silicon carbide (SiC) (space group F-43m, cubic), P substituting for Si at the Si core of a 90° Shockley partial, Burgers vector 1/6⟨112⟩, line along ⟨110⟩, glide plane (111), core structure: glide set, with the double-period reconstruction, one defect per 12.3 Å of line by HSE06 on r²SCAN geometries (remark: the same calculation in r2SCAN missed its lab check in Si) → defect–dislocation interaction energy, attraction counted as positive, Fermi energy 0.64 eV above the valence band edge 0.68 eV, defect–dislocation interaction energy, attraction counted as positive, Fermi energy 2.23 eV above the valence band edge 0.68 eV